Calculated properties

## GaSb, O atom occupying a Sb lattice site (O_{Sb}), charge +1, C3v symmetry, atom: the defect's O, with 3 Ga as neighbours
r²SCAN results
largest principal self-force constant with all other atoms frozen: 7.56 eV/Å²
on-site force constant along the intermediate principal axis (all other atoms fixed): 7.51 eV/Å²
minimum principal value of the onsite force-constant tensor Φ_ii (all other atoms clamped): 3.33 eV/Å²